formula, space group, method, ω_max(Γ) of the simulation cell [cm⁻¹], ΔH_mix relative to CdTe (F-43m) and ZnTe (F-43m) [meV/atom]
ordered Zn0.75Cd0.25Te, P-43m, Stillinger-Weber (force field), 271.6, 6.916